First-principles data

V_Si near the interface of SiO$_2$ on polar 4H-SiC surfaces (interface model 4), 6.4 Å into the 4H-SiC from interface 2, the C face, (000-1), of 4H-SiC against SiO2, at a site bonded to 4 C by HSE (remark: one site in one model; this method missed its lab check) -> A$_{iso}$(C$\bar{1}$3) at the site of maximum spin density, q = -3 131.6 MHz